Task: estimate the DFT-r2SCAN result for rhombohedral Ca2MgCu3 (space group R-3m).
Answer: spectral extent of optical hyperbolicity 0.00 eV and average interband ε₂ between 800 and 2500 nm 46

Task: estimate the r²SCAN+rVV10 result for monoclinic HfSbSe4 (space group C2/m).
Answer: spectral extent of optical hyperbolicity 0.29 eV and average interband ε₂ between 800 and 2500 nm 2.6

Task: estimate the DFT-r2SCAN result for tetragonal CoPd2Pt (space group P4/mmm).
Answer: spectral extent of optical hyperbolicity 0.00 eV and average interband ε₂ between 800 and 2500 nm 51

Q: What does DFT-r2SCAN give for tetragonal Y5CuAu4 (space group P4/mmm)?
A: The spectral extent of optical hyperbolicity is 0.00 eV and the average interband ε₂ between 800 and 2500 nm is 29.